Simulation summary

B$_{2}$NP in P$\bar{6}$m2, hexagonal was studied in r2SCAN+rVV10, where its formation energy equals 0.07 eV/atom.

Within PBE, Mo$_{3}$Mn$_{3}$IrPt in Pm, monoclinic is found to have a formation energy of -0.05 eV/atom.